DFT results

diamond (C), Ti_C by HSE06 (remark: this method missed its lab check) -> lowest stable charge -1 e
SiMe4 adsorbed on Si(100)-(2×1), with one Cl on each dimer atom, coverage 0.85 per nm², intact by RPBE-D3//r2SCAN+rVV10 (remark: not checked against measurements) -> adsorption energy (negative if bound) -0.29 eV